P-copper tungsten sulfide by r²SCAN+rVV10 -> rms displacement along one axis at 0 K (Cu) 0.051 Å, rms displacement along one axis at 0 K (W) 0.032 Å, rms displacement along one axis at 0 K (S) 0.053 Å